Ti3Al2(01-18) slab (#166) / r²SCAN / surface energy 2.01 J/m2